{"compound": "chalcopyrite GaAlN2(102) slab", "system": "top layer GaAlN2, then GaAlN2", "method": "r²SCAN", "outer atoms move out from slab middle (N) [Å]": 0.00, "outer atoms move out from slab middle (Al) [Å]": -0.20, "outer atoms move out from slab middle (Ga) [Å]": -0.19}
{"compound": "Ti6Ge5(110) slab", "space_group": "Ibam", "system": "top layer Ge, then Ge and Ge", "method": "r²SCAN", "outer atoms move out from slab middle (Ge) [Å]": 0.12}
{"compound": "monoclinic PrAl3(BO3)4(10-2) slab", "system": "top layer O (out of 3 O), then half a plane of B4O6, 2 O (out of 3 O) and PrAl3", "method": "r²SCAN", "outer atoms move out from slab middle (O) [Å]": 0.01}
{"compound": "LaZnSn(10-10) slab", "space_group": "P63/mmc", "system": "top layer 0.5 La (out of 2 La), then Zn (out of ZnSn), Sn (out of ZnSn), 1.5 La (out of 2 La) and ZnSn", "method": "r²SCAN", "outer atoms move out from slab middle (La) [Å]": -0.24}
{"compound": "Bi-I(10-11) slab", "system": "top layer Bi, then Bi", "method": "r²SCAN+rVV10", "outer atoms move out from slab middle (Bi) [Å]": 0.09}
{"compound": "BaB12H12", "space_group": "P31c", "system": "(10-10) surface, ending in H (out of BH2) over half a plane of H, BH (out of BH2) and BH", "method": "r²SCAN", "outer atoms move out from slab middle (H) [Å]": -0.02}
{"compound": "Y2AlSi2(121) slab", "space_group": "Immm", "system": "top layer Y, then Si", "method": "r²SCAN", "outer atoms move out from slab middle (Y) [Å]": -0.10}
{"compound": "CuAu-ordered CuInS2(001) slab", "system": "top layer half a plane of Cu, then S", "method": "r²SCAN", "outer atoms move out from slab middle (Cu) [Å]": -1.06}
{"compound": "Sr5Si2N6(110) slab", "space_group": "C2/c", "system": "top layer N, then Sr", "method": "r²SCAN", "outer atoms move out from slab middle (N) [Å]": -0.33}
{"compound": "Ge5AsTe4(103) slab", "space_group": "I4/mmm", "system": "top layer half a plane of Ge, then Te and Ge", "method": "r²SCAN+rVV10", "outer atoms move out from slab middle (Ge) [Å]": -0.56}
{"compound": "PdAu4(001) slab", "space_group": "C2/m", "system": "top layer Au, then Au and Pd", "method": "r²SCAN", "outer atoms move out from slab middle (Au) [Å]": -0.18}
{"compound": "rock-salt HgSe", "space_group": "Fm-3m", "system": "(110) surface, ending in HgSe over HgSe", "method": "r²SCAN", "outer atoms move out from slab middle (Hg) [Å]": -0.20, "outer atoms move out from slab middle (Se) [Å]": 0.00}
{"compound": "TbMgSn(101) slab", "space_group": "I4/mmm", "system": "top layer half a plane of Mg, then Tb", "method": "r²SCAN", "outer atoms move out from slab middle (Mg) [Å]": -0.04}
{"compound": "Pd3Zn5(110) slab", "space_group": "Cmmm", "system": "top layer half a plane of Zn, then Pd", "method": "r²SCAN", "outer atoms move out from slab middle (Zn) [Å]": -0.20}
{"compound": "orthorhombic Ta3N5(100) slab", "system": "top layer Ta3N5, then Ta3N5", "method": "r²SCAN", "outer atoms move out from slab middle (Ta) [Å]": -0.13}
{"compound": "MnSi2(001) slab", "space_group": "P4/mmm", "system": "top layer Si, then Mn", "method": "r²SCAN", "outer atoms move out from slab middle (Si) [Å]": 0.05}
{"compound": "Sc2Rh5P2(001) slab", "space_group": "P4/mmm", "system": "top layer half a plane of Sc, then P", "method": "r²SCAN", "outer atoms move out from slab middle (Sc) [Å]": -0.53}
{"compound": "Li16Ta2ON8", "space_group": "R-3", "system": "(10-17) surface, ending in N (out of LiTaN2) over Li, half a plane of Li, half a plane of Li, N, LiTaN (out of LiTaN2) and 2 Li", "method": "r²SCAN", "outer atoms move out from slab middle (N) [Å]": -0.23}
{"compound": "Ti2Te3(100) slab", "space_group": "P21/m", "system": "top layer Te, then Ti", "method": "r²SCAN+rVV10", "outer atoms move out from slab middle (Te) [Å]": -0.01}
{"compound": "Mn", "space_group": "I-43m", "system": "(110) surface, ending in 2 Mn over 2 Mn and Mn", "method": "r²SCAN", "outer atoms move out from slab middle (Mn) [Å]": 0.04}
{"compound": "MgHfO3(11-20) slab", "space_group": "R3c", "system": "top layer half a plane of O, then O, half a plane of O and Mg2Hf2", "method": "r²SCAN", "outer atoms move out from slab middle (O) [Å]": -0.95}
{"compound": "La2TeS2", "space_group": "P-3m1", "system": "(10-10) surface, ending in half a plane of Te over LaS", "method": "r²SCAN+rVV10", "outer atoms move out from slab middle (Te) [Å]": -0.12}
{"compound": "Li4SeO5", "space_group": "C2/c", "system": "(110) surface, ending in Li over O", "method": "r²SCAN", "outer atoms move out from slab middle (Li) [Å]": -0.21}
{"compound": "LaZn4", "space_group": "Cmcm", "system": "(001) surface, ending in half a plane of Zn over LaZn2", "method": "r²SCAN", "outer atoms move out from slab middle (Zn) [Å]": -0.29}